Computed values

When monoclinic BaBrClH (space group No. 6) (at 4 GPa) is calculated with HISS+SOC, the calculated E_g is 6.91 eV.
When SrHfAs2O8 (space group P-3m1) is calculated with hybrid DFT (HSE06), the calculated E_g is 5.72 eV.
We ran DFT (r2SCAN) on hexagonal ScN (scandium(III) nitride) (space group No. 187) and found that its calculated E_g is 0.17 eV. When ScN (Fm-3m) is measured, the band gap is 0.9 eV.
We ran hybrid DFT (HSE06) on ScNbRu4 (space group F-43m) and found that its calculated E_g is 0.00 eV.
When orthorhombic BrCsF2 (space group No. 58) (at 8 GPa) is calculated with hybrid DFT (HSE06), the calculated E_g is 4.91 eV.
When tetragonal AlKO4Si (space group No. 82) (+2.4% biaxial strain in the (110) plane) is calculated with hybrid DFT (HSE06), the calculated E_g is 6.24 eV.
When orthorhombic ordered InTe0.5S0.5 (space group No. 31) (-1% uniaxial strain along [001]) is calculated with B3LYP, the calculated E_g is 2.20 eV.
When rhombohedral Mg6SeTe5 (space group No. 146) is calculated with rev-vdW-DF2, the calculated E_g is 2.23 eV.
When monoclinic CGeSi2 (space group No. 12) is calculated with DFT (PBEsol), the calculated E_g is 0.00 eV.
When orthorhombic ordered Sc0.25Ga0.25Al0.5N (space group No. 65) is calculated with WC, the calculated E_g is 2.07 eV.
When hexagonal TiS (titanium monosulphide) (space group No. 189) is calculated with SCAN, the calculated E_g is 0.00 eV.
When rhombohedral In4P4SZn (space group No. 160) is calculated with DD-PBE0, the calculated E_g is 1.19 eV.
We ran hybrid DFT (HSE06) on Cu6SnSb (space group Fm-3m) and found that its calculated E_g is 0.00 eV.
We ran SOGGA11-X on trigonal CsGaHP (space group No. 156) and found that its calculated E_g is 3.80 eV.
When trigonal ordered Cd0.75Hg0.25S0.5Te0.5 (space group No. 156) is calculated with hybrid DFT (HSE06), the calculated E_g is 0.23 eV.
When monoclinic AgAlO5S (space group No. 15) is calculated with hybrid DFT (HSE06), the calculated E_g is 4.43 eV.
We ran optB88-vdW on rhombohedral CuLaPdZn (space group No. 160) (-1.2% biaxial strain in the (11-20) plane) and found that its calculated E_g is 0.00 eV.
When orthorhombic Ca2O4Pd (space group No. 65) is calculated with LDA (VWN), the calculated E_g is 0.98 eV.
We ran r2SCAN50 on orthorhombic ordered RbAl0.25Ga0.75Si0.5Ge0.5 (space group No. 44) (+2.4% uniaxial strain along [001], other dimensions held) (remark: doubtful: the k-mesh, or the interpolation on it, may be too coarse) and found that its calculated E_g is 2.37 eV.
We ran r2SCAN+SOC on monoclinic KSe4TeTl (space group No. 8) (+2.4% biaxial strain in the (001) plane) and found that its calculated E_g is 0.95 eV.
When Sc2SbTe (space group R3m) is calculated with hybrid DFT (HSE06), the calculated E_g is 0.00 eV.
We ran hybrid DFT (HSE06) on tetragonal GeMn4Pd4 (space group No. 139) (remark: not the ground state) and found that its calculated E_g is 0.00 eV.
We ran hybrid DFT (HSE06) on hexagonal Hf5S6Ti (space group No. 189) (+2% biaxial strain in the (0001) plane) and found that its calculated E_g is 0.00 eV.
When hexagonal S2Te2TiW (space group No. 187) (+2% uniaxial strain along [11-20]) is calculated with DFT-LDA, the calculated E_g is 0.00 eV.